DFT results

Task: estimate the DFT-HSE06 result for LaZnPO (space group R-3m, #166).
Answer: electron effective mass 0.28 mₑ

Task: estimate the DFT-PBEsol result for ScInO3 (space group Pmn2_1, #31).
Answer: electron effective mass 0.33 mₑ

Q: What does r2SCAN+D3(BJ) give for AuCl3 (space group P21/c) (-0.5% biaxial strain in the (001) plane)?
A: The electron effective mass is 1.97 mₑ.

Q: What does DFT-r2SCAN give for Pb4Sn2S3Te3 (space group P3m1, #156)?
A: The electron effective mass is 0.15 mₑ.

Q: What does HISS give for Cu2MnTiS4 (space group Fmm2)?
A: The electron effective mass is 0.82 mₑ.

Q: What does DFT-r2SCAN give for Bi2SeO6 (space group Ccce, #68)?
A: The electron effective mass is 0.48 mₑ.

Q: What does DFT (LDA) give for stibnite antimony(III) sulfide (+0.75% shear deformation between [001] and [010])?
A: The electron effective mass is 0.40 mₑ.

Task: estimate the DFT-HSE06 result for BaNiF6 (space group R-3m) (+1.5% biaxial strain in the (0001) plane) (remark: doubtful).
Answer: electron effective mass 2.15 mₑ

Q: What does DFT-r2SCAN give for MgCd6ZnS8 (space group P-42m) (at 1 GPa)?
A: The electron effective mass is 0.18 mₑ.

Task: estimate the DFT-PBEsol result for Ba6SSe3Te2 (space group C2/m, #12) (remark: doubtful).
Answer: electron effective mass 0.38 mₑ

Task: estimate the DFT-r2SCAN result for In3GaAl3As7 (space group R3m, #160).
Answer: electron effective mass 0.07 mₑ

Task: estimate the DFT-PBEsol result for Ca2SbH (space group P4/nmm).
Answer: electron effective mass 0.47 mₑ

Task: estimate the DFT-r2SCAN result for Au4B4TeSSe6 (space group P1, #1).
Answer: electron effective mass 0.31 mₑ

Q: What does DFT-r2SCAN give for MgPb3Se2Te2 (space group Cmm2, #35)?
A: The electron effective mass is 0.15 mₑ.

Q: What does GLLB-SC give for In5AlP6 (space group Pm, #6)?
A: The electron effective mass is 0.11 mₑ.

Task: estimate the MS-PBEl result for C8H6Br2N2 (space group Pca2_1, #29).
Answer: electron effective mass 1.77 mₑ